Calculated properties

DFT (r2SCAN) predicts that Ca substituting for Sr in BaSrAl4 (space group F-43m) (1 in 4) has a substitutional energy of -0.02 eV.